DFT results

HSE06 gives CrB-type scandium monosilicide (at 4 GPa) a calculated band gap of 0.00 eV. In experiments on ScSi (Cmcm) at ambient pressure, the band gap is 0 eV (metallic, no gap).